zinc-blende InP (F-43m), Mg on In's site next to P on In's site, charge +1, atom: P with 4 P at 2.21 to 2.25 Å, part of the defect by r²SCAN => Bader charge of P (ground state) 0.06 e, change in the Bader charge of P (from the perfect crystal) 0.88 e
3C-GaP, complex formed by substitutional silicon on the gallium site and a phosphorus monovacancy (Si<sub>Ga</sub>–V<sub>P</sub>), charge 0, atom: P with 1 Si at 2.32 Å and 3 Ga at 2.36 to 2.38 Å, 2.3 Å from the defect by r²SCAN (remark: the vacancy's electrons may be shared out unevenly) => Bader charge of P (ground state) -0.97 e, change in the Bader charge of P (from the perfect crystal) -0.17 e